SOGGA gives SnReMoS6 in P3m1 a density of states within about 0.2 eV of the Fermi level of 0.464 states/eV per atom, a spin polarisation near the Fermi level of 49.21 % and a largest spin moment on one atom of 0.652 μB.